First-principles data

rhombohedral TlYS$_{2}$ (R$\bar{3}$m) was studied in GGA-PBE, where its m$_{h}$* (harmonic average over directions) equals 0.347 m₀.